ThAu2In (space group Fm-3m), (110) surface | PBE | work function: 3.99 eV
NdPaN2Se (space group Pnnm, no. 58) | r2SCAN (remark: 4f moments left out) | net magnetic moment: 0.00 μB/atom
intermetallic AgHg (space group Pmma, no. 51), (001) facet | r2SCAN | work function: 4.26 eV
Br|Si3|CN at +1.5% strain with 17×10¹² holes per cm² | Quantum ESPRESSO (PBE, charged gate) | Stark shift of the gap: 21 meV | capacitance-equivalent thickness: 1.38 nm
intermetallic Y2NiRu (space group Fm-3m, no. 225) | r2SCAN | volume: 19.5 Å³/atom
As in −4% strained Ge(001) in the presence of Cl (Δμ = −0.2 eV) | VASP (PBE) | clearing potential: -0.655 eV | mean surface stress: 0.311 N/m | distance to a phase boundary: 0.36 eV | segregation energy: -0.951 eV
Ni2Si (space group Pnma), interstitial C | r2SCAN | binding energy of one added C atom: -2.76 eV | volume that one added C atom takes up: 8.8 Å³ | change of the cell's net moment with one C atom added: 0.00 μB
KNaZn2P2 (space group P-3m1) | r2SCAN+rVV10 | net magnetic moment: 0.00 μB/atom
RbLiY2O4 (space group R3m) | r2SCAN | net magnetic moment: 0.00 μB/atom
Sr2CaTeO6 (space group R-3, no. 148) | PBEsol | net magnetic moment: 0.00 μB/atom
Li4(SO4)S (space group I41/amd, no. 141) | r2SCAN | net magnetic moment: 0.00 μB/atom
thulium bismuth sulfide (TmBiS3) (space group R-3, no. 148) | HSE06 (remark: 4f levels left out) | calculated least direct gap: 2.68 eV
Sr4P6N12S (space group I-43m, no. 217) | r2SCAN | density: 3.54 g/cm³ | cohesive energy: 4.95 eV/atom
cerium hafnium nitride (CeHfN2) (space group R-3m, no. 166) | r2SCAN (remark: the magnetic order is undecided) | largest atomic moment: 0.29 μB | magnetisation: 0.00 T | size of the spin polarisation at Fermi level: 0.0 % | lead of parallel spins over the best other order: -3 meV per magnetic atom
thallium neodymium telluride (TlNdTe4) (space group P4/nbm, no. 125), (001) facet, against: water | r2SCAN+rVV10 (remark: 4f levels left out) | semilocal ionisation energy: 3.64 eV | semilocal electron affinity: 3.34 eV
zirconium copper antimonide (ZrCu5Sb) (space group P4/nmm, no. 129) | r2SCAN | net magnetic moment: 0.00 μB/atom